Cu8Hg3WSi4Te8Se8 (C2) | r2SCAN+rVV10 | crystallographic density Dx: 6.45 g/cc | E_compound − E_competing phases: 148 meV atom⁻¹ | E_coh per atom: 3.39 eV per atom | DOS(EF): 0.10 per eV per atom
Pr3TmO6 (R-3) | DFT-r2SCAN | crystallographic density Dx: 6.81 g/cc | E_compound − E_competing phases: -7 meV atom⁻¹
La₈Ir₂₄AuAl₁₅ (#35) | DFT-r2SCAN | crystallographic density Dx: 12.41 g/cc | E_compound − E_competing phases: 87 meV atom⁻¹ | E_coh per atom: 6.27 eV per atom | DOS(EF): 0.56 per eV per atom
K2HgGeTe4 (I-42m) | DFT-r2SCAN | crystallographic density Dx: 5.26 g/cc | E_compound − E_competing phases: -10 meV atom⁻¹ | E_coh per atom: 2.53 eV per atom